First-principles data

Within DFT-r2SCAN, Sr2RhPd3Ge4 in P-4m2 is found to have a number of electrons in occupied 4d states per Rh atom of 8.4, a mean energy of the filled rhodium 4d states measured from the Fermi level of -2.70 eV, a number of electrons in occupied 4d states per Pd atom of 9.3, a mean energy of the filled palladium 4d states measured from the Fermi level of -3.63 eV, a number of electrons in occupied 4s states per Ge atom of 1.5 and a mean energy of the filled germanium 4s states measured from the Fermi level of -8.73 eV. CaRhAs in I4/mmm was studied in DFT-r2SCAN, where its number of electrons in occupied 4d states per Rh atom equals 8.4, its mean energy of the filled rhodium 4d states measured from the Fermi level equals -2.76 eV, its number of electrons in occupied 4s states per As atom equals 1.7, its mean energy of the filled arsenic 4s states measured from the Fermi level equals -11.74 eV, its number of electrons in occupied 4p states per As atom equals 4.1 and its mean energy of the filled arsenic 4p states measured from the Fermi level equals -3.75 eV. Within DFT-r2SCAN, Zn$_2$In$_2$Sn in P2/m is found to have a number of electrons in occupied 3d states per Zn atom of 10, a mean energy of the filled zinc 3d states measured from the Fermi level of -7.79 eV, a number of electrons in occupied 5s states per In atom of 1.5, a mean energy of the filled indium 5s states measured from the Fermi level of -4.67 eV, a number of electrons in occupied 5p states per In atom of 2.1 and a mean energy of the filled indium 5p states measured from the Fermi level of -3.64 eV. Sr2Pt4ZnAl3 in P-4m2 was studied in DFT-r2SCAN, where its number of electrons in occupied 5d states per Pt atom equals 9.2, its mean energy of the filled platinum 5d states measured from the Fermi level equals -3.64 eV, its number of electrons in occupied 3d states per Zn atom equals 10, its mean energy of the filled zinc 3d states measured from the Fermi level equals -7.37 eV, its number of electrons in occupied 3p states per Al atom equals 2.3 and its mean energy of the filled aluminum 3p states measured from the Fermi level equals -3.36 eV. Within DFT-r2SCAN, BaAgAuZn$_2$ in Imm2 is found to have a number of electrons in occupied 5p states per Ba atom of 6.0, a mean energy of the filled barium 5p states measured from the Fermi level of -13.75 eV, a number of electrons in occupied 4d states per Ag atom of 9.9, a mean energy of the filled silver 4d states measured from the Fermi level of -4.94 eV, a number of electrons in occupied 5d states per Au atom of 9.8 and a mean energy of the filled gold 5d states measured from the Fermi level of -4.62 eV. Within DFT-r2SCAN, Rh$_2$MnGa in P4/mmm is found to have a number of electrons in occupied 4d states per Rh atom of 8.4, a mean energy of the filled rhodium 4d states measured from the Fermi level of -2.76 eV, a number of electrons in occupied 3d states per Mn atom of 5.5, a mean energy of the filled manganese 3d states measured from the Fermi level of -2.89 eV, a number of electrons in occupied 4s states per Ga atom of 1.1 and a mean energy of the filled gallium 4s states measured from the Fermi level of -7.58 eV. Within r2SCAN+rVV10, CsZnCl$_3$ in C2/m is found to have a number of electrons in occupied 5p states per Cs atom of 6.0, a cesium 5p band centre (filled states only, valence band top at zero) of -5.90 eV, a number of electrons in occupied 3d states per Zn atom of 10, a zinc 3d band centre (filled states only, valence band top at zero) of -4.87 eV, a number of electrons in occupied 3p states per Cl atom of 5.7 and a chlorine 3p band centre (filled states only, valence band top at zero) of -1.20 eV. Within DFT-r2SCAN, PdAg2Au8 in C2/m is found to have a number of electrons in occupied 4d states per Pd atom of 9.5, a mean energy of the filled palladium 4d states measured from the Fermi level of -2.21 eV, a number of electrons in occupied 4d states per Ag atom of 9.9, a mean energy of the filled silver 4d states measured from the Fermi level of -4.61 eV, a number of electrons in occupied 5d states per Au atom of 9.8 and a mean energy of the filled gold 5d states measured from the Fermi level of -4.27 eV.